Computed values

orthorhombic KLi2AlF6 in No. 63
functional: r²SCAN
average volume per atom: 13.2 Å³/atom

tetragonal ScZrN2 in No. 123
functional: GGA-PBEsol
heat of formation: -2.05 eV per atom

K3GdAs2S8 in C2/c
functional: r2SCAN+rVV10
remark: the magnetic order is undecided
magnetic moment per atom: 0.50 μB/atom

SrCo2H6 in P-31m, double counting: fixed, kelvin: 600
functional: PBEsol+DMFT at 600 K with a fixed double counting, paramagnetic
PM-state E_gap (DMFT): 0.0 eV
mass renormalisation factor within DMFT: 1.9
coefficient of the T-linear electronic heat capacity per formula unit in DMFT: 42.5 mJ/(mol K²)
largest screened local moment along one axis from paramagnetic DMFT: 0.6 μB
largest equal-time local moment along one axis in DMFT: 1.46 μB

monoclinic Rb2CuP3S9 in No. 4
functional: HSEsol
calculated minimum direct band gap: 3.29 eV
volumetric mass density: 2.44 g cm⁻³
signed distance to the hull of all other phases (positive above): 10 meV atom⁻¹

hexagonal TmCuAl in No. 189
functional: r²SCAN
volumetric mass density: 7.91 g cm⁻³
signed distance to the hull of all other phases (positive above): -69 meV atom⁻¹
density of states at the Fermi level: 0.56 per eV per atom

monoclinic Cu2Ni3O8 in No. 12
functional: r2SCAN+U
maximum local moment m_max: 0.83 μB
μ_0M: 0.01 T
absolute value of the spin polarization at E_F: 74 %

Sr5Ni2Fe2O11 in I4/mmm
functional: r2SCAN+U
volumetric mass density: 5.32 g cm⁻³
signed distance to the hull of all other phases (positive above): 69 meV atom⁻¹
density of states at the Fermi level: 0.16 per eV per atom